DFT results

Crystal & Symmetry & Case & Functional & Remark & Result \\
\hline
Zr3O4 & Fmmm & - & DFT (r2SCAN) & - & density of states within about 0.4 eV of the Fermi energy 0.231 states/eV per atom \\
Cu2In & Fd-3m & Ga substituting for In, 1 in 8 & DFT (PBEsol) & doubtful & density of states within about 0.4 eV of the Fermi energy 0.281 states/eV per atom \\
Pt₇Ag & Fm-3m & - & HSE12s & - & density of states within about 0.4 eV of the Fermi energy 0.911 states/eV per atom \\
Nb₃Ir & Pm-3n & Ir-site W (WIr), 1 out of 8 & DFT (r2SCAN) & - & density of states within about 0.4 eV of the Fermi energy 0.671 states/eV per atom \\
IrRh₅Pt₄ & P4/mmm & - & PBEsol+SOC & - & density of states within about 0.4 eV of the Fermi energy 1.434 states/eV per atom \\
MnFe5Co6 & Immm & neutral Mn-on-Co antisite (next to 6 Fe and 2 Mn), 24-atom cell & DFT (PBEsol) & - & density of states within about 0.4 eV of the Fermi energy 0.799 states/eV per atom; spin polarisation of the electronic states near the Fermi level -15.86 %; total magnetic moment per cell 53.23 μ_B; largest on-site spin moment 2.848 μ_B \\
Hf₂Ni₂Sn(100) & P4₂/mnm & 14.0 Å thick layer & HISS & - & density of states within about 0.4 eV of the Fermi energy 0.402 states/eV per atom \\
La₄SbSe₃ & Pmmm & - & hybrid DFT (HSE06) & - & density of states within about 0.4 eV of the Fermi energy 0.458 states/eV per atom \\
Ta2V3Mo & R-3m & Nb substituting for V, 1 in 12 & DFT (r2SCAN) & doubtful: the average over energy may be far from the value at the Fermi level itself, and can even change the other way & density of states within about 0.4 eV of the Fermi energy 0.652 states/eV per atom \\
Co₂CuAl₃ & P4/mmm & Cu-site Cd (CdCu), 1 out of 4 & DFT (r2SCAN) & - & density of states within about 0.4 eV of the Fermi energy 0.417 states/eV per atom \\
Ni4Ag3In3 & P-3m1 & Pb substituting for In (11-fold site), 1 in 9 & DFT (LDA) & - & density of states within about 0.4 eV of the Fermi energy 0.595 states/eV per atom \\
Y₄ScSe₇ & Cm & - & hybrid DFT (HSE06) & - & density of states within about 0.4 eV of the Fermi energy 0.145 states/eV per atom \\
IrNi₂Zn₄ & I4/mmm & Ir-site Ru (RuIr), 1 out of 4 & vdW-DF-C09 & - & density of states within about 0.4 eV of the Fermi energy 0.365 states/eV per atom \\
ordered Si₀.₅Sn₀.₅ & Fmmm & neutral interstitial H (Hᵢ), supercell of 32 atoms & DFT (PBEsol) & - & density of states within about 0.4 eV of the Fermi energy 0.187 states/eV per atom \\
YNb₃Fe₈ & P3m1 & neutral Nb vacancy (VNb) (next to 12 Fe and 4 Nb), supercell of 36 atoms & DFT (PBEsol) & - & density of states within about 0.4 eV of the Fermi energy 1.202 states/eV per atom; spin polarisation of the electronic states near the Fermi level -8.79 %; total magnetic moment per cell 24.05 μ_B; largest on-site spin moment 1.558 μ_B \\
L12 TiAl₃ & Pm-3m & Ti-site Pb (PbTi), x_Pb = 12.5% & HSE12s & - & density of states within about 0.4 eV of the Fermi energy 0.446 states/eV per atom \\